## reaction HI* + O* → OH* + I* on Ru/Si-terminated CsCl-type RuSi(110)
optB88-vdW//rev-vdW-DF2 results
remark: the same calculation in rev-vdW-DF2 missed its lab check; no saddle was found on the path
energy of the proposed path's top above the separately adsorbed reactants: 0.03 eV

## *CH3OH + *O → *CH3O + *OH on Mo(321)
optB88-vdW//rev-vdW-DF2 results
remark: the same calculation in rev-vdW-DF2 missed its lab check; a lower minimum lies just before the saddle; no saddle was found on the path; the top lies below the separated reactants or products
energy of the proposed path's top above the separately adsorbed reactants: -0.11 eV

## reaction TiBr* + H* → Ti* + HBr* on Si-terminated TiSi(210) (axes b < c < a)
rev-vdW-DF2 results
remark: this method missed its lab check; no saddle, and the path may rise further
energy of the proposed path's top above the separately adsorbed reactants: 2.45 eV

## the reaction RhH(PF3)2* + H* → Rh(PF3)2* + H2* on Rh(111)
r²SCAN+rVV10//rev-vdW-DF2 results
remark: the same calculation in rev-vdW-DF2 missed its lab check; a bond is so stretched that an adsorbate may be little more than its pieces; a ligand is bound by another atom than usual; the barrier may be far too high, as the path may not begin at the reactant's lowest pose; no saddle was found on the path; the slab's lower magnetic state isn't used
energy of the proposed path's top above the separately adsorbed reactants: 1.40 eV

## surface reaction CuI(ads) + H(ads) → Cu(ads) + HI(ads) on Cu(111)
r²SCAN+rVV10//rev-vdW-DF2 results
remark: the same calculation in rev-vdW-DF2 missed its lab check; probably too high; no saddle, and the path may rise further; the top lies below the separated reactants or products
energy of the proposed path's top above the separately adsorbed reactants: 1.92 eV

## surface reaction Ta(NH2)I4(ads) + H(ads) → Ta(NH2)I3(ads) + HI(ads) on N-terminated ε-TaN(10-11)
RPBE//rev-vdW-DF2 results
remark: close to its periodic image, so may depend on the cell's size; the barrier may be far too high, as the path may not begin at the reactant's lowest pose; no saddle, and the path may rise further
energy of the proposed path's top above the separately adsorbed reactants: 3.29 eV

## surface reaction H2* + I* → HI* + H* on the N/Ti-terminated TiN(100) surface
RPBE//rev-vdW-DF2 results
remark: no saddle, and the path may rise further; the top lies below the separated reactants or products
energy of the proposed path's top above the separately adsorbed reactants: 1.83 eV

## *NH3 + *I → *NH2 + *HI on Ir(111)
RPBE//rev-vdW-DF2 results
remark: no saddle, and the path may rise further
energy of the proposed path's top above the separately adsorbed reactants: 2.66 eV